orthorhombic Pd₃AlPb₂Br₂ [Imm2] was studied in r2SCAN meta-GGA, where its density of states within about 0.2 eV of the Fermi level equals 0.338 states/eV per atom.
Within DFT-LDA, hexagonal TaWTe₄ [P6̄m2] (+0.75% [11̄00]/[0001] shear strain) is found to have a density of states within about 0.2 eV of the Fermi level of 0.532 states/eV per atom.
monoclinic SnMoS₂Se₂ [Cm] was studied in r2SCAN meta-GGA (remark: doubtful), where its density of states within about 0.2 eV of the Fermi level equals 0.314 states/eV per atom.
Experimentally, PbFe0.5Nb0.5O3 (alloy, rhombohedral perovskite, R3) has an ordered moment of 0.8 μB (polycrystal, for Fe, 77 K, neutron diffraction). Within GGA-PBEsol, tetragonal Pb₂FeNbO₆ [P4/mmm] is found to have a density of states within about 0.2 eV of the Fermi level of 0.325 states/eV per atom, a spin polarisation near the Fermi level of -48.30 % and a largest spin moment on one atom of 2.939 μB.
monoclinic PtNi₃GeSi₃ [Pm] (ε_[100] = +2%, uniaxial) was studied in GGA-PBEsol, where its density of states within about 0.2 eV of the Fermi level equals 0.291 states/eV per atom, its energy relative to the unstrained cell equals 2.879 meV/atom and its uniaxial stress, positive in tension equals 3.455 GPa.
cubic Co₂FeTl [Fm3̄m] was studied in GGA-PBE (remark: doubtful), where its density of states within about 0.2 eV of the Fermi level equals 0.390 states/eV per atom and its spin polarisation near the Fermi level equals 3.01 %.
Cd2SbI [R-3m] was studied in GGA-PBE, where its density of states within about 0.2 eV of the Fermi level equals 0.302 states/eV per atom and its mean Fermi velocity equals 6.931 10⁵ m/s.
hexagonal Y₂MoN₂O₂ [P6̄m2] was studied in SCAN, where its density of states within about 0.2 eV of the Fermi level equals 0.183 states/eV per atom and its largest spin moment on one atom equals 1.038 μB.
monoclinic Ta₄Ru₂N₃ [C2/m] ((001)-plane biaxial strain: +0.75%) was studied in GGA-PBEsol, where its density of states within about 0.2 eV of the Fermi level equals 0.581 states/eV per atom, its energy relative to the unstrained cell equals 1.589 meV/atom and its mean in-plane stress, positive in tension equals 3.010 GPa.
hexagonal TiAs [P6₃/mmc] ((0001)-plane biaxial strain: +1%) was studied in DFT-LDA, where its density of states within about 0.2 eV of the Fermi level equals 0.489 states/eV per atom.
monoclinic TaTiRe₂ [P2/m] ((001)-plane biaxial strain: -1%) was studied in GGA-PBEsol, where its density of states within about 0.2 eV of the Fermi level equals 0.503 states/eV per atom, its energy relative to the unstrained cell equals 4.205 meV/atom and its mean in-plane stress, positive in tension equals -4.428 GPa.
monoclinic TiNiGeSi [Pm] was studied in GGA-PBE, where its density of states within about 0.2 eV of the Fermi level equals 0.628 states/eV per atom.
tetragonal V₂O₅ [I4/mmm] was studied in rev-vdW-DF2, where its density of states within about 0.2 eV of the Fermi level equals 0.311 states/eV per atom.
Within GGA-PBEsol, tetragonal MoPd₂NiGe₂ [P4̄m2] ((100)-plane biaxial strain: -0.8%) (remark: doubtful: the cells may differ in a second way, such as a distortion that only some of them made, so their differences needn't come from the stated change) is found to have a density of states within about 0.2 eV of the Fermi level of 0.949 states/eV per atom and an energy relative to the unstrained cell of -0.070 meV/atom.
cubic W₆PtAg [Pm3̄] was studied in GGA-PBEsol, where its density of states within about 0.2 eV of the Fermi level equals 0.847 states/eV per atom.
Within GGA-PBEsol, cubic TaCo₂ [Fd3̄m] is found to have a density of states within about 0.2 eV of the Fermi level of 1.426 states/eV per atom, a spin polarisation near the Fermi level of -13.70 % and a largest spin moment on one atom of 0.267 μB.